DFT results

compound, symmetry, functional, volume [Å³/atom]
monoclinic AuAgNi2, P2/m, EAM (force field), 14.4